Simulation summary

An isolated sheet of InSiTe3 was studied in HSEsol, where its valence band maximum below the vacuum level equals 5.74 eV.

Within HSE06 hybrid DFT, the (001) surface of LiGaSi2O6 in C2/c (5.0 Å film) is found to have a valence band maximum below the vacuum level of 7.35 eV.